Calculated properties

[r2SCAN+U] monoclinic WO2 (space group P21/c): average partial charge on tungsten by Bader partitioning = 2.47 e, average partial charge on oxygen by Bader partitioning = -1.24 e
[r2SCAN+rVV10] C10H8CdCl2I2N2 (space group #14): average partial charge on nitrogen by Bader partitioning = -1.33 e, average partial charge on hydrogen by Bader partitioning = 0.10 e, average partial charge on cadmium by Bader partitioning = 1.03 e, average partial charge on carbon by Bader partitioning = 0.23 e, average partial charge on iodine by Bader partitioning = -0.53 e, average partial charge on chlorine by Bader partitioning = -0.23 e
[r2SCAN+rVV10] C3H4N6O (space group #14): average partial charge on carbon by Bader partitioning = 0.74 e, average partial charge on hydrogen by Bader partitioning = 0.12 e, average partial charge on oxygen by Bader partitioning = -0.53 e, average partial charge on nitrogen by Bader partitioning = -0.36 e
[r2SCAN] SrPt2ZnGa (space group I-4m2): average partial charge on strontium by Bader partitioning = 1.44 e, average partial charge on platinum by Bader partitioning = -1.21 e, average partial charge on zinc by Bader partitioning = 0.44 e, average partial charge on gallium by Bader partitioning = 0.54 e
[r2SCAN] Ti5NbPd4 (space group P4/mmm): average partial charge on titanium by Bader partitioning = 1.23 e, average partial charge on niobium by Bader partitioning = -0.61 e, average partial charge on palladium by Bader partitioning = -1.39 e
[r2SCAN] BaMg4In (space group #63): average partial charge on barium by Bader partitioning = 1.04 e, average partial charge on magnesium by Bader partitioning = 0.49 e, average partial charge on indium by Bader partitioning = -2.98 e
[r2SCAN] CrPt8Cu2 (space group #12): average partial charge on chromium by Bader partitioning = 1.20 e, average partial charge on platinum by Bader partitioning = -0.26 e, average partial charge on copper by Bader partitioning = 0.42 e
[r2SCAN] BaPtCuSb2 (space group #129): average partial charge on barium by Bader partitioning = 1.30 e, average partial charge on platinum by Bader partitioning = -1.10 e, average partial charge on copper by Bader partitioning = -0.06 e, average partial charge on antimony by Bader partitioning = -0.07 e
[r2SCAN] Sr3Ca4Sn3N2 (space group #65): average partial charge on strontium by Bader partitioning = 1.32 e, average partial charge on calcium by Bader partitioning = 1.35 e, average partial charge on tin by Bader partitioning = -1.76 e, average partial charge on nitrogen by Bader partitioning = -2.04 e
[r2SCAN] MoCr4Ir (space group #216): average partial charge on molybdenum by Bader partitioning = 0.36 e, average partial charge on chromium by Bader partitioning = 0.25 e, average partial charge on iridium by Bader partitioning = -1.36 e
[r2SCAN+rVV10] Ba6AgP2 (space group P-31m): average partial charge on barium by Bader partitioning = 1.03 e, average partial charge on silver by Bader partitioning = -1.84 e, average partial charge on phosphorus by Bader partitioning = -1.95 e
[r2SCAN+U] FeRhNbO6 (space group P42nm): average partial charge on iron by Bader partitioning = 1.97 e, average partial charge on rhodium by Bader partitioning = 1.70 e, average partial charge on niobium by Bader partitioning = 2.89 e, average partial charge on oxygen by Bader partitioning = -1.09 e